{"formula": "TaSi2 contact to Si (111), with Ti segregation", "xc": "r2SCAN with HSE06 band edges", "remark": "this method failed its lab check", "barrier height ΦBn [eV]": 0.48, "barrier height ΦBp [eV]": 0.63}
{"formula": "Mo5Si3 (110)/ThRh3 (110) interface", "xc": "r2SCAN+rVV10", "ideal work of separation [J/m²]": 4.76, "minimum distance across the interface d_min [angstrom]": 2.24, "contact potential difference (CPD) [eV]": 0.55}
{"formula": "TaSi2 (10-11)/Ca4As2O (101) interface", "xc": "r2SCAN+rVV10", "minimum distance across the interface d_min [angstrom]": 2.60, "interface dipole [eV]": 2.31}
{"formula": "amorphous SiO2/largely crystalline HfO2 with an oxide layer of 75% B and 25% Hg", "xc": "r2SCAN with HSE06's opening", "remark": "a learned potential made the glass", "computed VBM-to-CBM gap of the slab [eV]": 3.560}
{"formula": "Ca5P3O12F (10-11)/tetragonal PbTiO3 (100) interface", "xc": "r2SCAN+rVV10", "ideal work of separation [J/m²]": 1.10, "minimum distance across the interface d_min [angstrom]": 1.98, "interface dipole [eV]": -0.15}
{"formula": "Cmcm InI(111) on R-3m NaInSe2(10-14)", "xc": "r2SCAN+rVV10", "ideal work of separation [J/m²]": 0.36, "minimum distance across the interface d_min [angstrom]": 3.04, "interface dipole [eV]": 0.11}
{"formula": "largely disordered Sc3Ti on amorphous Al2O3 with 2 O/nm² between them", "xc": "r²SCAN", "remark": "a learned potential made the glass; this method failed its lab check", "Φm,eff [eV]": 3.068}
{"formula": "I4/m Nb5Te4(100) on P-4m2 InGaSb2(112) [zincblende (110)]", "xc": "r2SCAN+rVV10", "minimum distance across the interface d_min [angstrom]": 2.85, "interface dipole [eV]": -0.29}
{"formula": "Pt(111) on Ca-ended CaZrO3(010) (orthorhombic perovskite structure)", "xc": "r2SCAN+rVV10 with HSE06 band edges", "barrier height ΦBn [eV]": 2.61}
{"formula": "monolayer MoTe2 covered by a-Al0.6Ta0.4O1.63N0.18", "xc": "r2SCAN with hybrid band edges", "remark": "a learned potential made the glass; this method failed its lab check", "conduction band offset (Al0.6Ta0.4O1.63N0.18 relative to MoTe2) [eV]": 0.937, "valence band offset (MoTe2 relative to Al0.6Ta0.4O1.63N0.18) [eV]": 3.118}
{"formula": "Ca2ZnN2 (001) grown on orthorhombic SrZrO3 (101)", "xc": "r2SCAN+rVV10 with HSE06 band edges", "valence band offset (Ca2ZnN2 relative to SrZrO3) [eV]": 1.60, "conduction band offset (Ca2ZnN2 relative to SrZrO3) [eV]": -2.10}
{"formula": "YIr contact to InAlP2 (001)", "xc": "r²SCAN", "interfacial energy σ [J/m²]": -0.50}
{"formula": "R3m MoS2(0001) on I41/a SrWO4(101)", "xc": "r2SCAN+rVV10 with HSE06 band edges", "valence band offset (MoS2 relative to SrWO4) [eV]": 1.20, "conduction band offset (MoS2 relative to SrWO4) [eV]": -3.34}
{"formula": "Nb2C (100)/KSmS2 (10-11) contact", "xc": "r2SCAN+rVV10 with HSE06 band edges", "remark": "this method failed a lab check: a barrier's change between two metals on one substrate; 4f levels left out", "barrier height ΦBn [eV]": 0.43, "barrier height ΦBp [eV]": 2.66}
{"formula": "amorphous SiO2/largely crystalline HfO2 with a mixed oxide layer of 75% Ti and 25% Ce", "xc": "r2SCAN with HSE06's opening", "remark": "a learned potential made the glass", "computed VBM-to-CBM gap of the slab [eV]": 2.849}
{"formula": "NiZn contact to ZnTe (001)", "xc": "r2SCAN with HSE06 band edges", "remark": "this method failed its lab check", "barrier height ΦBn [eV]": 1.21, "barrier height ΦBp [eV]": 0.74}
{"formula": "ScPd3 (100)/Cu2CdGeTe4 (001) contact", "xc": "r2SCAN+rVV10 with HSE06 band edges", "remark": "this method failed a lab check: a barrier's change between two metals on one substrate", "barrier height ΦBn [eV]": 0.45, "barrier height ΦBp [eV]": 0.08}
{"formula": "HfSiS (001)/polar orthorhombic ZrO2 (100) contact", "xc": "r2SCAN+rVV10 with HSE06 band edges", "remark": "this method failed a lab check: a barrier's change between two metals on one substrate", "barrier height ΦBn [eV]": 1.09, "barrier height ΦBp [eV]": 4.41}
{"formula": "C2/c YNbO4(22-1) on R-3m YOF(0001)", "xc": "r2SCAN+rVV10", "ideal work of separation [J/m²]": 1.88, "minimum distance across the interface d_min [angstrom]": 2.26, "interface dipole [eV]": 0.54}
{"formula": "Sn (100)–monolayer PtSe2 interface", "xc": "r2SCAN+rVV10", "work of adhesion W_adh for rigid separation [J/m²]": 0.492, "sheet-to-surface distance [angstrom]": 2.977, "contact work function [eV]": 4.163, "ΔE_vac on adding the sheet [eV]": 0.629}
{"formula": "interface of HgCdTe (Hg fraction 0.3125) with CdMgTe (Cd fraction 0.1875), (001) orientation, at the in-plane lattice constant of MgTe", "xc": "HSE06 + SOC", "conduction band offset (Cd0.1875Mg0.8125Te relative to Hg0.3125Cd0.6875Te) [eV]": 1.177, "valence band offset (Hg0.3125Cd0.6875Te relative to Cd0.1875Mg0.8125Te) [eV]": 0.744, "computed band gap of Hg0.3125Cd0.6875Te [eV]": 0.683, "computed band gap of Cd0.1875Mg0.8125Te [eV]": 2.604}
{"formula": "Cu contact to c-BN (110)", "xc": "r²SCAN", "interfacial energy σ [J/m²]": 3.86}
{"formula": "Na (110)/Y2Si2O7 (110) (thortveitite type) interface", "xc": "r2SCAN+rVV10", "separation between the metal and substrate slabs [angstrom]": 2.06}
{"formula": "Cu(111) on Na2O(110) (antifluorite structure)", "xc": "r2SCAN+rVV10 with HSE06 band edges", "barrier height ΦBn [eV]": 1.02}
{"formula": "AlInN2 (010) [wurtzite (10-10)] grown on tetragonal GeO2 (110)", "xc": "r2SCAN+rVV10 with HSE06 band edges", "valence band offset (AlInN2 relative to GeO2) [eV]": 1.77, "conduction band offset (AlInN2 relative to GeO2) [eV]": 0.54}
{"formula": "P6/mmm LaCu2(10-11) on P6/mmm TaB2(10-11)", "xc": "r2SCAN+rVV10", "ideal work of separation [J/m²]": 2.60, "minimum distance across the interface d_min [angstrom]": 2.06, "contact potential difference (CPD) [eV]": -1.27}
{"formula": "SrTiO3 (110) (distorted by relaxation)/monolayer MoS2 interface", "xc": "r2SCAN+rVV10", "remark": "an idealized interface; this method failed its lab check", "clamped-ion inverse interface capacitance [m²/F]": 11.0, "interface contribution to EOT (frozen ions) [angstrom]": 3.8}
{"formula": "film of Pt3Al on a-SiO2", "xc": "r²SCAN", "remark": "a learned potential made the glass", "Φm,eff [eV]": 4.844, "work function of the separated electrode [eV]": 5.129, "work of adhesion Wad for rigid separation [J/m²]": 0.465}
{"formula": "F-43m GaAs(111)B on F-43m InP(111)A, fit 3", "xc": "r2SCAN+rVV10 with dielectric-dependent hybrid r2SCAN band edges", "remark": "not checked against measurements", "valence band offset (GaAs relative to InP) [eV]": 0.41, "conduction band offset (GaAs relative to InP) [eV]": 0.22, "observed": "the interface of InP with GaAs: conduction band offset 0.43 eV (in size)"}
{"formula": "A15 W (111)/hexagonal MoTe2 (0001) interface", "xc": "r2SCAN+rVV10", "minimum distance across the interface d_min [angstrom]": 2.74, "interface dipole [eV]": -0.07}
{"formula": "SiO2/Si(001) rough interface with La substituted for Si", "case": "areal density 0.84 × 10¹⁴ cm⁻²", "xc": "r²SCAN", "remark": "an idealized interface; this method failed its lab check", "interface segregation energy E_seg with respect to bulk Si [eV]": -3.89, "electron potential energy step due to the dopant, SiO2 side minus Si side [eV]": -0.68}
{"formula": "Be (0001)/Al2O3 (100) (β-gallia structure) interface", "xc": "r2SCAN+rVV10", "remark": "this method failed its lab check", "ideal work of separation [J/m²]": 0.33, "interfacial work of adhesion (bounded above by 2γ of the metal) [J/m²]": 0.33, "wetting angle [deg]": 147}